DFT results

| compound | space group | system | functional | result |
|---|---|---|---|---|
| Co | P63/mmc | cleavage through a sheet of interstitial N in the (0001) plane, 4.78 N per nm² or 1 per 4 primitive cells of the plane, neutral cell, cut between atomic planes 1.98 Å apart | PBEsol | cohesive stress at a rigid separation of 2.2 Å 3.40 GPa |
| Si | #227 | (111) cleavage with N replacing Si atoms at the fracture plane, 1.95 N per nm² or 1 per 4 primitive cells of the plane, neutral cell, cut between atomic planes 2.36 Å apart | r²SCAN | cohesive stress at a rigid separation of 0.25 Å 20.1 GPa; cohesive stress at a rigid separation of 0.45 Å 23.9 GPa; cohesive stress at a rigid separation of 0.49 Å 24.0 GPa; cohesive stress at a rigid separation of 0.65 Å 22.8 GPa; cohesive stress at a rigid separation of 0.9 Å 18.4 GPa; cohesive stress at a rigid separation of 1.4 Å 11.6 GPa |